Calculated properties

HSE06-D3(BJ)//r²SCAN+rVV10 gives the etch step (*Si)(*SiH)2SiH + NH3(g) → (*SiH)2SiH(NH2) + *SiH (NH3 breaking the Si-Si back bond) on H-Si(110) surface with each top Si atom singly terminated (A_cell = 1.25 nm²) (remark: its k-points omit Γ, so the gap may be too wide) a computed HOMO–LUMO gap of the thin slab before the step, including surface states of 2.51 eV, an E_HOMO − E_vac of the slab before reaction of -5.54 eV, an E_LUMO − E_vac of the slab before reaction of -3.03 eV and a computed gap between the highest occupied and lowest unoccupied levels of the thin slab with adsorbed products, including surface states of 2.56 eV.
HSE06-D3(BJ)//r²SCAN+rVV10 predicts that the etch step (*O)SiF3 + CH3F(g) → *OCH3 + SiF4(g) (CH3F breaking the last Si-O back bond; once the site has reacted with 2 HF) on amorphous SiO₂ with a surface OH concentration of 4.1 × 10¹⁴ cm⁻² (scission of the 1.60 Å bond at the Si with starting bonds Si-F 1.56, 1.57, 1.57 Å and Si-O 1.60 Å, in-plane cell area 1.45 nm²) (remark: one patch of a glass that a learned potential made; one site of one small amorphous model; the surface is metastable, as it has a lower form) has a computed HOMO–LUMO gap of the thin slab before the step, including surface states of 7.52 eV, an E_HOMO − E_vac of the slab before reaction of -9.15 eV, an E_LUMO − E_vac of the slab before reaction of -1.62 eV, a computed thin-slab bandgap (transition state, surface states included) of 4.31 eV, a computed band gap Eg of the thin slab after reaction (surface states included, any gas-phase product removed) of 7.22 eV and a highest occupied energy level of the slab relative to vacuum after the reaction step and removal of any gaseous product of -8.56 eV.
HSE06-D3(BJ)//r²SCAN+rVV10 gives the etch step (*N)2SiF2 + HF(g) + iPrOH(g) → (*N)SiF3 + *NH + CH3(CH(CH3)(OH))(g) (HF breaking the Si-N back bond, with iPrOH as the proton's relay; once the site has reacted with 1 HF; the site also has a dative bond to *NH2) on β-Si₃N₄(0001) slab capped with 6.0 NH₂/nm² and 6.0 NH/nm² (A_cell = 1.50 nm²) a computed HOMO–LUMO gap of the thin slab before the step, including surface states of 4.40 eV, an E_HOMO − E_vac of the slab before reaction of -5.19 eV, an E_LUMO − E_vac of the slab before reaction of -0.79 eV, a computed band gap Eg of the thin slab after reaction (surface states included, any gas-phase product removed) of 4.40 eV, a highest occupied energy level of the slab relative to vacuum after the reaction step and removal of any gaseous product of -5.15 eV and a bottom of the slab's unoccupied states relative to vacuum at the end of the step, with any evolved gas removed of -0.75 eV.